Computed values

formula  system  functional  remark  nuclear quadrupole coupling constant C_Q of ¹⁷O [MHz]
low-density amorphous InGaZnO4 (5.53 g/cm³)  O atom (bonded to 1 In, 1 Ga and 2 Zn at 1.86 to 2.18 Å), defect-free, melt-quenched sample 6  LAK on r2SCAN geometries  such values missed their lab check; a learned potential made the glass  -2.44